electron ionization of gaseous CF3NO with neutral loss of CF3 to leave NO⁺ and 2 free electrons (parent molecule: trifluoronitrosomethane) was studied in B2GP-PLYP-D3(BJ)//ωB97X-D3(BJ) (remark: this method's mean absolute error is over its lab check's limit), where its thermochemical onset at 0 K equals 10.85 eV. Within a collision-limit estimate on r2SCAN-D4//PBE0-D3(BJ), the gas-phase reaction ZrCl3(OiPr) → ZrCl3 + OiPr (remark: not checked against measurements) is found to have an upper limit of log10 k∞ (k∞ in s⁻¹) at 200 °C of -34.4, an upper limit of log10 k∞ (k∞ in s⁻¹) at 300 °C of -25.2 and an upper limit of log10 k∞ (k∞ in s⁻¹) at 400 °C of -18.7.